Computed values

- C11H18Cl3N3O3 [Pc]: r2SCAN+rVV10 shifted to the HSE06 gap refractive index for 589 nm light polarised at an angle of 56° to the a-axis 1.60, n<sub>b</sub>(589 nm) 1.63, 589 nm refractive index for polarization 31° off the c-axis 1.72
- Na<sub>3</sub>YIn<sub>2</sub>O<sub>6</sub> [C2/m]: r2SCAN shifted to the HSE06 gap index of refraction at 589 nm for light polarized perpendicular to the ab-plane 1.82, n (E ∥ a, λ = 589 nm) 1.90, n<sub>b</sub>(589 nm) 1.90
- Rb₂Sc₂USe₆ [C2/m, monoclinic]: r2SCAN+rVV10 shifted to the HSE06 gap index of refraction at 589 nm for light polarized perpendicular to the ab-plane 2.20, refractive index at 589 nm for light polarized at 17° to b 2.48, refractive index for 589 nm light polarised at an angle of 17° to the a-axis 2.49
- MgCrP<sub>4</sub>O<sub>12</sub> [C2/c]: r2SCAN+U shifted to the HSE06 gap refractive index for 589 nm light polarised at an angle of 42° to the a-axis 1.58, n<sub>b</sub>(589 nm) 1.59, 589 nm refractive index for polarization 12° off the c-axis 1.61
- stenonite (Sr<sub>2</sub>Al(CO<sub>3</sub>)F<sub>5</sub>): r2SCAN shifted to the HSE06 gap n<sub>b</sub>(589 nm) 1.47, refractive index for 589 nm light polarised at an angle of 16° to the a-axis 1.54, 589 nm refractive index for polarization 31° off the c-axis 1.55 [observed: refractive index 1.527 (stenonite, monoclinic, at 589 nm, single value)]
- Cs<sub>2</sub>SnP<sub>2</sub> [Ibam]: r2SCAN+rVV10 shifted to the HSE06 gap n (E ∥ a, λ = 589 nm) 2.55, n<sub>b</sub>(589 nm) 2.58, refractive index along the c axis at 589 nm 2.90
- C26H22Br2N2O2 [P-1]: r2SCAN+rVV10 shifted to the HSE06 gap refractive index for 589 nm light polarised at an angle of 26° to the a-axis 1.74, 589 nm refractive index for polarization 22° off the c-axis 2.06, refractive index at 589 nm for light polarized at 46° to b 2.16
- ZrO(SO4) [C2/c]: r2SCAN shifted to the HSE06 gap refractive index for 589 nm light polarised at an angle of 32° to the a-axis 1.70, n<sub>b</sub>(589 nm) 1.78, 589 nm refractive index for polarization 31° off the c-axis 1.83
- KPdCl<sub>3</sub> [C2/m]: r2SCAN+rVV10 shifted to the HSE06 gap refractive index for 589 nm light polarised at an angle of 36° to the a-axis 1.59, 589 nm refractive index for polarization 48° off the c-axis 1.92, n<sub>b</sub>(589 nm) 1.98
- HgFeCl<sub>14</sub> [C2]: r2SCAN+rVV10 shifted to the HSE06 gap n<sub>b</sub>(589 nm) 2.19, RI at 589 nm (almost normal to the bc plane) 2.20, 589 nm refractive index for polarization 4° off the c-axis 2.73
- ZnIn2GeO6 [R3]: r2SCAN shifted to the HSE06 gap ordinary refractive index at 589 nm 2.04, refractive index along the c axis at 589 nm 1.99
- C<sub>14</sub>H<sub>12</sub>F<sub>2</sub>N<sub>4</sub>O<sub>4</sub> [Cc]: r2SCAN+rVV10 shifted to the HSE06 gap 589 nm refractive index for polarization 6° off the c-axis 1.58, RI at 589 nm (almost normal to the bc plane) 1.84, n<sub>b</sub>(589 nm) 1.84